{"compound": "monoclinic Pt3Si", "system": "In atom occupying a Si lattice site, substituted fraction x = 1/8", "method": "PBEsol", "DOS within ~0.4 eV of EF [states/eV per atom]": 0.383}
{"compound": "monoclinic Ge1 Si5 Sn6", "space_group": "Pm, No. 6", "system": "Sb atom occupying a Sn lattice site (site 3 of 6), substituted fraction x = 1/12", "method": "r2SCAN", "DOS within ~0.4 eV of EF [states/eV per atom]": 0.212}
{"compound": "cubic La4 Si3", "space_group": "I-43d, No. 220", "system": "Ca atom occupying a La lattice site, doped with 6.25% calcium", "method": "HSE06", "remark": "doubtful", "DOS within ~0.4 eV of EF [states/eV per atom]": 0.401}
{"compound": "cubic Ag4 Bi1 Sn1", "space_group": "F-43m, No. 216", "system": "Sb atom occupying a Bi lattice site, substituted fraction x = 1/4", "method": "HLE17", "DOS within ~0.4 eV of EF [states/eV per atom]": 0.351}
{"compound": "TiTaC2", "space_group": "R-3m", "system": "Mo substituting for Ti (site 2 of 3), 8.33% Mo", "method": "r2SCAN", "DOS within ~0.4 eV of EF [states/eV per atom]": 0.283}
{"compound": "hexagonal Cu4 Ge1 Hf3 Si1", "space_group": "P-6, No. 174", "method": "LDA", "DOS within ~0.4 eV of EF [states/eV per atom]": 0.343}
{"compound": "Fe8Pt4NiPd", "space_group": "Amm2", "method": "PBEsol", "DOS within ~0.4 eV of EF [states/eV per atom]": 1.033, "spin polarization around the Fermi energy [%]": -9.14, "maximum site-projected spin moment [μB]": 2.739, "Fe4Pt2Ni–Fe4Pt2Pd mixing energy (I4mm endmembers as reference) [meV atom⁻¹]": 13.91}
{"compound": "cubic Se", "space_group": "Pm-3m, No. 221", "system": "substitutional I atom, substituted fraction x = 1/32", "method": "r2SCAN", "DOS within ~0.4 eV of EF [states/eV per atom]": 0.510}
{"compound": "tetragonal Fe1 Mg2 O4", "space_group": "I41/amd, No. 141", "system": "neutral N in an interstitial position, calculated in a cell of 28 atoms", "method": "LDA", "DOS within ~0.4 eV of EF [states/eV per atom]": 0.292, "spin polarization around the Fermi energy [%]": 27.33, "cell spin magnetic moment [μB]": 18.51, "maximum site-projected spin moment [μB]": 3.882}
{"compound": "tetragonal B1 C1 In2 Ni2 Rh4", "space_group": "I4/mmm, No. 139", "method": "HSE06", "remark": "doubtful: the average over energy may be far from the value at the Fermi level itself, and can even change the other way", "DOS within ~0.4 eV of EF [states/eV per atom]": 0.284}
{"compound": "tetragonal As2 Bi1 Sr5", "space_group": "I4/mcm, No. 140", "system": "neutral Sr monovacancy (4-fold site), calculated in a cell of 32 atoms", "method": "HISS", "DOS within ~0.4 eV of EF [states/eV per atom]": 0.230}
{"compound": "orthorhombic In1 Ir1 O8 Sc2", "space_group": "Cmmm, No. 65", "method": "TM", "DOS within ~0.4 eV of EF [states/eV per atom]": 0.424}